Calculations on orthorhombic Ga₂Al₂Sb₃As (Fmm2, No. 42) with LDA (remark: doubtful: it includes the strain energy of another functional's geometry) yield a ΔH_mix relative to GaAlSb₂ (P4̄m2) and GaAlAs₂ (P4̄m2) of 13.59 meV atom⁻¹.